Formula; Symmetry; Case; Theory; Result
rhombohedral InGaS₃; R3c; (112̄0) face, 6.4 Å thick film; HSE06@PBE; electron affinity (EA) 4.82 eV
rhombohedral ordered ZnSe₀.₂₅Te₀.₇₅; R3m; neutral missing Zn atom (site 1 of 4), calculated in a cell of 32 atoms; PBE+D3; "calculated widest band gap in the vicinity of the Fermi level 0.886 eV; calculated energy gap between occupied and unoccupied states 0.000 eV"